Computed values

- ordered TiRh₂Si₀.₅Ge₀.₅ [Cmmm, #65]: r2SCAN+SOC density of states within about 0.4 eV of the Fermi level 0.463 states/eV per atom
- manganese thiogallate [I4̄, #82]: MGGAC largest spin moment on one atom 4.460 μB
- ordered Cd₀.₂₅Zn₀.₇₅Se₀.₇₅Te₀.₂₅ [R3m, #160]: vdW-DF2 shear modulus (Hill average) 17.18 GPa, Young's modulus (Hill average) 45.15 GPa, elastic constant C11 69.26 GPa, elastic constant C12 30.48 GPa, elastic constant C13 23.95 GPa
- lanthanum lutetium oxide [P6₃/mmc, #194]: GGA-PBEsol formation energy -3.51 eV per atom
- Cu₄CaP₂ [R3̄m, #166]: PET-OMAD-S (machine-learned potential) lowest optical phonon at the zone centre (negative if imaginary) 91.24 cm⁻¹
- Nb₃ZrC₃ [R3m, #160]: MACE-MPA-0 (machine-learned potential) shear modulus (Hill average) 50.24 GPa, Young's modulus (Hill average) 140.3 GPa, elastic constant C11 408.7 GPa, elastic constant C12 157.1 GPa, elastic constant C13 142.4 GPa, elastic constant C33 342.1 GPa
- HgCd₂BeTe₄ [I4̄2m, #121]: HSE06 theoretical band gap 1.50 eV
- PtSe [R3m]: rSCAN (remark: doubtful) density of states within about 0.2 eV of the Fermi level 0.442 states/eV per atom
- NiTa [P4/nmm, #129]: MS-PBEl volume 14.2 Å³ per atom
- wolframite-type GaTaO4 [P2/c]: r2SCAN+D3(BJ) mean electronic relative permittivity 4.635, long-wavelength refractive index (mean over directions) 2.153
- copper indium diselenide [R3m, #160], lattice fixed to that of CuInS₂: r²SCAN density of states within about 0.2 eV of the Fermi level 0.036 states/eV per atom
- Cu2InGaSe4 [I-4]: PET-OMAD-S (machine-learned potential) bulk modulus 63 GPa
- ordered Ba₁.₅Ca₀.₅Mg [P4/mmm, #123]: GGA-PBEsol lowest optical phonon at the zone centre (negative if imaginary) 45.60 cm⁻¹, resistivity from phonons at 300 K (in the basal plane) 49.76 μΩ cm, resistivity from phonons at 300 K (along c) 102.7 μΩ cm, electron-phonon coupling constant λ 0.318, electrons' mean free path at 300 K 4.660 nm
- AlGa₄ScP₆ [P3m1, #156]: HISS lowest optical phonon at the zone centre (negative if imaginary) 31.96 cm⁻¹
- PtNi2Zn [I-4m2]: r²SCAN volume 12.4 Å³ per atom
- C2MgN2S2 [P21/c], on the lattice of C2HgN2S2: rVV10 theoretical band gap 2.76 eV
- Ba3SrNb2O9 [P-3m1]: GGA-PBEsol mean electronic relative permittivity 4.579, long-wavelength refractive index (mean over directions) 2.140, birefringence (extraordinary less ordinary index) -0.109
- ordered Si₀.₅Sn₀.₅ [P6₃mc, #186], -2% (0001) biaxial strain: HSE06 (remark: without LO-TO splitting) highest zone-center phonon frequency 370 cm⁻¹
- LaRu2GeP [I4mm]: r²SCAN resistivity from phonons at 300 K (in the basal plane) 46.21 μΩ cm, resistivity from phonons at 300 K (along c) 15.88 μΩ cm, electron-phonon coupling constant λ 0.459, electrons' mean free path at 300 K 6.565 nm
- NiPd₄ [I4/mmm, #139]: MACE-MPA-0 (machine-learned potential) shear modulus (Hill average) 56.66 GPa, Young's modulus (Hill average) 151.6 GPa, elastic constant C11 242.6 GPa, elastic constant C12 82.33 GPa, elastic constant C13 138.6 GPa, elastic constant C33 196.5 GPa
- In₂AgCuSe₂Te₂ [P1, #1]: TPSSh theoretical band gap 0.62 eV
- Sn₂AuPd₂ [P3m1, #156], pressure: 3 GPa: HSE06 density of states within about 0.2 eV of the Fermi level 0.268 states/eV per atom
- ordered PbHf₀.₅Ti₀.₅Se₃ [P1̄, #2]: PET-MAD-S 1.6 (machine-learned potential) volume 27.5 Å³ per atom
- Ac₂NOCl [I4̄m2, #119]: GGA-PBEsol (remark: doubtful) mean electronic relative permittivity 5.307, long-wavelength refractive index (mean over directions) 2.304
- SbSO [I4/mmm, #139]: HSE06 (remark: doubtful) theoretical band gap 0.37 eV
- ZnN₆ [C2, #5], -2.4% (001) biaxial strain: GGA-PBEsol (remark: without LO-TO splitting) highest zone-center phonon frequency 2231 cm⁻¹
- dibarium nitride [P4/nmm, #129]: GGA-PBEsol density of states within about 0.2 eV of the Fermi level 0.572 states/eV per atom, Drude plasma energy (mean over directions) 2.283 eV, Drude plasma energy (in the basal plane) 2.732 eV, Drude plasma energy (along c) 0.842 eV, resistivity times mean free path, ρλ (mean over directions) 39.64 10⁻¹⁶ Ω m², resistivity times mean free path, ρλ (in the basal plane) 27.74 10⁻¹⁶ Ω m²
- AlNi₂ [Cmc2₁, #36], pressure: 5 GPa: GGA-PBEsol (remark: without LO-TO splitting) highest zone-center phonon frequency 388 cm⁻¹
- ordered ZnSe₀.₅Te₀.₅ [I4̄2d, #122]: PET-OMat-S (machine-learned potential) formation energy -0.58 eV per atom
- Tl₂Zn₅S₈ [I4̄m2, #119]: GGA-PBEsol theoretical smallest direct gap 0.725 eV
- InCuMgTeS₂ [Cm, #8]: r²SCAN volume 24.7 Å³ per atom
- MgMoRh2 [P4/mmm]: PET-OMat-S (machine-learned potential) (remark: without LO-TO splitting) highest zone-center phonon frequency 291 cm⁻¹